ZrFe₂Sb (P6₃/mmc)
functional: AM05
remark: not the ground state
magnetic moment: 0.55 μB/atom

CaMnSb₂ (P4/nmm), +3% (001) biaxial strain
functional: HSE06
magnetic moment: 0.00 μB/atom

FeCoPt₂ (P4/mmm)
functional: r2SCAN
magnetic moment: 1.46 μB/atom

SrFeAl2 (P21/m)
functional: r2SCAN+rVV10
magnetic moment: 0.00 μB/atom

TiVCr₂N₄ (Pmm2), external pressure of 4.5 GPa
functional: WC
remark: doubtful
magnetic moment: 0.43 μB/atom

C16H28CuN2O2 (C2/c), -2.25% biaxial strain in the (100) plane, other dimensions held
functional: HSE06+D3
magnetic moment: 0.02 μB/atom

Sr₂Fe₂BiSbN (Cm)
functional: PBEsol
magnetic moment: 0.00 μB/atom

LaMnSi (P4/nmm)
functional: r2SCAN
magnetic moment: 0.98 μB/atom
experiment: saturation moment per atom 0.08 μB (PbFCl type)

Rb₄OsO₄ (C2/m)
functional: LDA
magnetic moment: 0.22 μB/atom

SnMn₂SeS₂ (C2/m), keeping the SnPt₂SeS₂ lattice
functional: PBEsol
magnetic moment: 1.11 μB/atom

ZnCuAl₄O₈ (F4̄3m)
functional: SCAN
magnetic moment: 0.07 μB/atom

CoPd₄ (I4/mmm), FM configuration
functional: LDA
magnetic moment: 0.59 μB/atom

Mn₂Fe₃Co₃ (R3̄m)
functional: r2SCAN
magnetic moment: 2.57 μB/atom

NpNi₂Si₂ (I4/mmm)
functional: OFR2
remark: not the ground state
magnetic moment: 0.73 μB/atom

Na₂ScCrO₄ (P2/m)
functional: PBEsol+SOC
magnetic moment: 0.38 μB/atom

RuFeCoGa (P4/nmm)
functional: v2-sregTM
magnetic moment: 1.05 μB/atom